Simulation summary

We ran r2SCAN meta-GGA on an O atom (bonded to 2 In, 1 Ga and 1 Zn; 2.84 Å from the defect) at an O vacancy (charge 0; the missing O was bonded to 2 Ga and 1 Zn; nearest metals Ga at 2.1 Å, Ga at 2.4 Å, Zn at 2.6 Å, In at 3.6 Å and In at 3.6 Å) in amorphous InGaZnO4 of low density (4.75 g/cm³) (remark: such values missed their lab check; a learned potential made the glass) and found that its quadrupole coupling C_Q of ¹⁷O is 4.54 MHz and its field-gradient asymmetry η is 0.04.